| Formula | Symmetry | Method | Result |
|---|---|---|---|
| tetragonal Cu<sub>3</sub>Te<sub>2</sub> | P-42<sub>1</sub>m, no. 113 | r²SCAN | unscreened plasma energy of free electrons 2.83 eV; least unscreened plasma energy over polarisations 2.60 eV; lowest plasmon 15.95 eV; sunlight absorbed by an opaque piece 63 %; daylight through a 10 nm film 62 %; width of hyperbolic range 0.00 eV |
| hexagonal K<sub>3</sub>Ge<sub>2</sub>Nb<sub>3</sub>O<sub>13</sub> | P-62m, no. 189 | r²SCAN | nearest neighbours (Ge–O) 1.72 Å; nearest neighbours (Nb–O) 1.95 Å; nearest neighbours (K–O) 2.69 Å |